DFT results

GaAlO3 in Pnma | MACE-MPA-0 (machine-learned potential) | relative energy vs. the R3 polymorph: 84.77 meV/atom
ScAlO3 in R32 | MACE-MPA-0 (machine-learned potential) | relative energy vs. the R3 polymorph: 2.97 meV/atom
Ag3SBr in Fmm2 | PET-OMAD-S (machine-learned potential) | relative energy vs. the R3 polymorph: 10.13 meV/atom